DFT results

Q: What does r2SCAN meta-GGA give for Rb2BaThTe4 (P2/m) (remark: without LO-TO splitting)?
A: The highest optical phonon frequency at Γ is 133 cm-1.

Task: estimate the HSE06 hybrid DFT result for Fr2Na3I2Br3 (C2/m) (remark: without LO-TO splitting).
Answer: highest optical phonon frequency at Γ 167 cm-1

Task: estimate the DFT (PBEsol) result for FeB (P-6m2) (biaxially strained by +2.25% in the (11-20) plane, cell otherwise fixed) (remark: without LO-TO splitting).
Answer: highest optical phonon frequency at Γ 598 cm-1

Q: What does DFT (PBEsol) give for CsKCd2SPo2 (Cm) (remark: without LO-TO splitting)?
A: The highest optical phonon frequency at Γ is 311 cm-1.